Calculations on bis(acetylacetonato)dioxomolybdenum adsorbed on a full inhibitor layer of aniline (bound by aniline → C6H6N* + ½ H2; 4.5 per nm²) on pristine TiN(100) (A = 1.78 nm², P = 10 Pa) with transition-state theory on optB88-vdW//r²SCAN+rVV10 (remark: not checked against measurements; its electronic state is in doubt; with estimated vibrations) yield a log10 of the equilibrium fractional coverage by the intact molecule, ignoring reactions (250 °C) of -7.3.
With transition-state theory on rev-vdW-DF2//r²SCAN+rVV10, we obtain for the reaction [C2H4S2]H* + HfCl4 → [C2H4S2]HfCl3* + HCl at a full inhibitor layer of 1,2-ethanedithiol (bound by ethanedithiol → C2H5S2* + ½ H2; 6.1 per nm²), less one molecule per cell, on bare Cu(111) (1.48 nm² cell, gas at 10 Pa) (remark: not checked against measurements; from a constrained structure, not a true saddle; the products lie above the transition state; the reference layer relaxed to a lower form; the separated products may be too high; with estimated vibrations) a log10 of the net rate per site in s⁻¹, ignoring competing reactions (150 °C) of -1.3, a log10 of the net rate per site in s⁻¹, ignoring competing reactions (250 °C) of -0.6 and a log10 of the net rate per site in s⁻¹, ignoring competing reactions (350 °C) of -0.2.
With transition-state theory on HSE06-D3(BJ)//r²SCAN+rVV10, we obtain for the reaction O-[C3H9Si]* + ZrCp(NMe2)3 → O-Zr(C5H5)(NMe2)2* + [C3H9Si]NMe2 (ZrCp(NMe2)3 = (cyclopentadienyl)tris(dimethylamido)zirconium) at a full inhibitor layer of (dimethylamino)trimethylsilane (bound by SiMe3(NMe2) + H* → SiC3H9* + C2H7N; 2.5 per nm²), less one molecule per cell, on amorphous HfO₂ surface with an OH density of 6.7 nm⁻² (A = 1.19 nm², P = 10 Pa) (remark: not checked against measurements; from a constrained structure, not a true saddle; one patch of a glass that a learned potential made; with estimated vibrations) a log10 of the rate constant of the reaction from the adsorbed state in s⁻¹ (250 °C) of -8.8.
Calculations on the reaction [C4H9O3P]H* + Ru(EtCp)(dmpd) → [C4H9O3P]Ru(EtCp)* + Hdmpd (Ru(EtCp)(dmpd) = (2,4-dimethylpentadienyl)(ethylcyclopentadienyl)ruthenium) at a full inhibitor layer of butylphosphonic acid (bound by BuPO3H2 + OH* → PC4H10O3* + H2O; 3.4 per nm²) on amorphous SiO2 with 4.1 OH per nm² (1.45 nm² cell, gas at 10 Pa) with transition-state theory on optB88-vdW//r²SCAN+rVV10 (remark: not checked against measurements; one patch of a glass that a learned potential made; the separated products may be too high; the slab has a lower form; with estimated vibrations) yield a log10 of the rate constant of desorption of the gaseous product in s⁻¹ (250 °C) of 3.2.
With transition-state theory on optB88-vdW//r²SCAN+rVV10, we obtain for the reaction HfCl4 → HfCl3* + Cl* at a full inhibitor layer of (dimethylamino)trimethylsilane (bound by SiMe3(NMe2) → SiC5H14N* + ½ H2; 2.2 per nm²), less one molecule per cell, on bare Ru(10-10) (0.92 nm² cell, gas at 10 Pa) (remark: not checked against measurements; its electronic state is in doubt; r2SCAN+rVV10's magnetism here may be an artefact; the product can fall back, so it assumes a further step that takes 1 s; with estimated vibrations) a log10 of the net rate per site in s⁻¹, ignoring competing reactions (150 °C) of 0.4, a log10 of the net rate per site in s⁻¹, ignoring competing reactions (250 °C) of 0.5 and a log10 of the net rate per site in s⁻¹, ignoring competing reactions (350 °C) of 0.5.
Calculations on 3-hexyne adsorbed on distorted cubic TaN(100), bare (A = 1.54 nm², P = 10 Pa) with transition-state theory on r²SCAN+rVV10 (remark: not checked against measurements; a structure isn't fully relaxed; the ideal slab's distortion is peculiar to this cell) yield a log10 of the equilibrium fractional coverage by the intact molecule, ignoring reactions (250 °C) of 0.0.
Calculations on H2 adsorbed on amorphous MoO3 with 4.1 OH per nm² (a model of molybdenum's native oxide), carrying the product of O-H* + Ru(EtCp)2 → O-Ru(EtCp)* + EtCpH (A = 1.46 nm², P = 10 Pa) with transition-state theory on HSE06-D3(BJ)//r²SCAN+rVV10 (remark: not checked against measurements; one patch of a glass that a learned potential made; the reference surface relaxed to a lower form) yield a log10 of the equilibrium fractional coverage by the intact molecule, ignoring reactions (250 °C) of -7.1.
With transition-state theory on rev-vdW-DF2//r²SCAN+rVV10, we obtain for the reaction WF6 → WF5* + F* at a full inhibitor layer of (dimethylamino)trimethylsilane (bound by SiMe3(NMe2) + H* → SiC3H9* + C2H7N; 2.7 per nm²) on amorphous Al₂O₃ surface with an OH density of 7.2 nm⁻² (A = 1.11 nm², P = 10 Pa) (remark: not checked against measurements; one patch of a glass that a learned potential made; the slab has a lower form; with estimated vibrations) a log10 of the rate constant of the reaction from the adsorbed state in s⁻¹ (400 °C) of 0.5.
Calculations on MoO2Br2 adsorbed on a full inhibitor layer of acetic acid (bound by AcOH → C2H3O* + O* + ½ H2; 3.9 per nm²) on pristine Mo(110) (cell footprint 1.54 nm²) with r²SCAN+rVV10 yield a shortest distance from the molecule's Mo to the surface's Mo of 2.70 Å.
With r²SCAN+rVV10, we obtain for MoCl5 adsorbed on a full inhibitor layer of butanethiol (bound by BuSH + OH* → C4H9S* + H2O; 3.1 per nm²), less one molecule per cell, on amorphous Ta₂O₅ surface with an OH density of 4.7 nm⁻² (cell footprint 1.27 nm²) (remark: one patch of a glass that a learned potential made; the slab has a lower form) a shortest distance from the molecule's Mo to an inhibitor's S of 2.46 Å, a shortest distance from the molecule's Cl to the surface's Ta of 2.47 Å, a height of the precursor's Mo above the undisturbed layer's top heavy atom of -1.6 Å and a net Bader charge of the adsorbed molecule of -0.45 e.
Calculations on HfCl4 adsorbed on a full inhibitor layer of (tert-butyl)(dimethylamino)dimethylsilane (bound by SiMe2(tBu)(NMe2) → SiC8H20N* + ½ H2; 2.0 per nm²), less one molecule per cell, on pristine W(110) (cell footprint 1.48 nm²) with r²SCAN+rVV10 yield a shortest distance from the molecule's Cl to the surface's W of 2.65 Å, a shortest distance from the molecule's Hf to the surface's W of 2.54 Å, a height of the precursor's Hf above the undisturbed layer's top heavy atom of -3.6 Å and a net Bader charge of the adsorbed molecule of -0.98 e.
With r²SCAN+rVV10, we obtain for the reaction HfCp(NMe2)3 → Hf(C5H5)(NMe2)2* + NMe2* (HfCp(NMe2)3 = (cyclopentadienyl)tris(dimethylamido)hafnium) on wurtzite CoO(0001) with 5.7 bridging OH per nm² (a model of cobalt's native oxide) (1.40 nm² cell) (remark: this method missed its lab check on barriers; a lower path may exist) a transition-state energy (relative to the separated reactants) of -1.31 eV.
Calculations on tetrakis(dimethylamido)hafnium adsorbed on a full inhibitor layer of butanethiol (bound by BuSH + OH* → C4H9S* + H2O; 5.8 per nm²), less one molecule per cell, on hydroxylated (0001) face of hexagonal La₂O₃ at an areal OH density of 10.0 nm⁻² (cell footprint 1.20 nm²) with ωB97M-V//r²SCAN+rVV10 (remark: not checked against measurements; the slab has a lower form; the surface has many forms, and lower ones may exist) yield a molecular adsorption energy (negative if bound) of -0.89 eV.
Calculations on the reaction O-H* + Hf(MeCp)2Me(OMe) → O-Hf(MeCp)2Me* + MeOH (Hf(MeCp)2Me(OMe) = methoxo(methyl)bis(methylcyclopentadienyl)hafnium) on 4H-SiC(0001) with 1 ML of OH (one atop each surface Si) (cell footprint 0.98 nm²) with ωB97M-V//r²SCAN+rVV10 (remark: r2SCAN+rVV10 missed its lab check on barriers; on the hexagonally stacked one of this polytype's two terraces) yield an activation barrier (from the adsorbed state) of 1.55 eV and a transition-state energy (relative to the separated reactants) of 0.61 eV.
With r²SCAN+rVV10, we obtain for the reaction Si3H8 → SiH2(SiH3)* + SiH3* on bare (100)-oriented Si₀.₅Ge₀.₅ surface reconstructed into a p(2×2) pattern of tilted dimers (cell footprint 1.22 nm²) (remark: not checked against measurements; one random arrangement of the alloy) a reaction energy (from the separated reactants to the adsorbed products) of -2.46 eV.
With transition-state theory on HSE06-D3(BJ)//r²SCAN+rVV10, we obtain for the reaction Si-H* + Hf(MeCp)2Me(OMe) → Si-Hf(MeCp)2(OMe)* + CH4 (Hf(MeCp)2Me(OMe) = methoxo(methyl)bis(methylcyclopentadienyl)hafnium) on Si(110) surface with each topmost Si atom capped by one hydrogen atom (A = 1.25 nm², P = 10 Pa) (remark: r2SCAN+rVV10 missed its lab check on sticking probabilities) a Arrhenius activation energy of the reaction from the adsorbed state (250 °C) of 1.41 eV, a log10 of the rate constant of the reaction from the adsorbed state in s⁻¹ (250 °C) of -1.8, a log10 of the reverse rate constant in s⁻¹ (250 °C) of -3.9 and a log10 of the reaction probability per collision (250 °C) of -13.9.
Calculations on the reaction N-H* + HfCp(NMe2)3 → N-Hf(C5H5)(NMe2)2* + HNMe2 (HfCp(NMe2)3 = (cyclopentadienyl)tris(dimethylamido)hafnium) at a full inhibitor layer of octylphosphonic acid (bound by OctPO3H2 + NH2* → PC8H18O3* + NH3; 4.3 per nm²) on amorphous Si3N4 with 4.3 NH2 and 4.3 NH per nm² (1.16 nm² cell, gas at 10 Pa) with transition-state theory on r²SCAN+rVV10 (remark: not checked against measurements; from a constrained structure, not a true saddle; its edge-sharing tetrahedra may be unusually reactive; one patch of a glass that a learned potential made; other bonds change too; the slab has a lower form; with estimated vibrations) yield a log10 of the prefactor of the reaction from the adsorbed state in s⁻¹ (250 °C) of 11.0 and a log10 of the rate constant of the reaction from the adsorbed state in s⁻¹ (250 °C) of -126.1.
Calculations on the reaction C5H7O2* + H* → Hacac at a full inhibitor layer of acetylacetone (enol) (bound by Hacac + OH* → C5H7O2* + H2O; 2.5 per nm²) on disordered RuO₂ on Ru(0001) with an OH density of 3.8 nm⁻² (ruthenium native-oxide model) (cell footprint 1.57 nm²) with transition-state theory on r²SCAN+rVV10 (remark: this method missed its lab check on layers' densities and losses; one patch of a glass that a learned potential made; other bonds change too) yield a Arrhenius activation energy of desorption of the gaseous product (250 °C) of 1.18 eV, a log10 of the prefactor of desorption of the gaseous product in s⁻¹ (250 °C) of 19.6 and a log10 of the rate constant of desorption of the gaseous product in s⁻¹ (250 °C) of 8.2.